{"compound": "alpha-PbO2-type SnO2", "system": "point defect Cl_O, Δμ at the growth limit of lowest defect ΔH_f", "method": "r²SCAN with HSE06 band edges", "remark": "further charges may be stable", "formation energy at the VBM for charge state +1 [eV]": -0.68}
{"compound": "Ba2Si3O8", "space_group": "P2_1/c", "system": "point defect Ba_i, Δμ at the growth limit of lowest defect ΔH_f", "method": "r²SCAN with HSE06 band edges", "remark": "further charges may be stable", "midgap formation energy [eV]": 1.47}
{"compound": "wurtzite-derived orthorhombic ZnSnN2", "space_group": "Pna2_1", "method": "r2SCAN", "electron-polaron mass m_pol [m_0]": 0.088}
{"compound": "Ag3Co(CN)6", "space_group": "P-31m", "system": "conduction-band electrons", "method": "HSE06+SOC", "S (300 K, doping 1e+18 cm⁻³) [μV/K]": -576, "S (300 K, doping 1e+19 cm⁻³) [μV/K]": -380, "S (300 K, doping 1e+20 cm⁻³) [μV/K]": -204, "S (300 K, doping 1e+21 cm⁻³) [μV/K]": -116}
{"compound": "MnFeP4O12", "space_group": "C2/c", "system": "300 K", "method": "r²SCAN+U", "median mean free path of heat carriers [nm]": 3.3, "median lifetime of heat-carrying phonons [ps]": 2.1}
{"compound": "KNbS2", "space_group": "P6_3/mmc", "method": "HSE06+SOC", "intrinsic carrier concentration at 600 K [cm⁻³]": 3.6e+14}
{"compound": "Sn4GeTe4Se", "space_group": "R3m", "system": "conduction-band electrons", "method": "r²SCAN+SOC", "remark": "The undoped crystal's own electrons and holes change the coefficient by 10 μV/K or more up to 10¹⁸ per cm³ at 300 K, up to 10¹⁹ at 600 K and up to 10²⁰ at 900 K, and the second set's often at heavier doping and lower temperature too. Those values hang on the gap, and on giving electrons and holes the same relaxation time. r2SCAN usually makes a gap too narrow. HSE06 gives these bands a gap of 0.17 eV", "S (600 K, doping 1e+21 cm⁻³) [μV/K]": -92}
{"compound": "InGaAs2(100) (P-4m2) [zincblende (110)] covered by Sc4C3(110) (I-43d)", "method": "r²SCAN+rVV10", "work per unit area to separate the interface into two free surfaces [J m-2]": 1.95}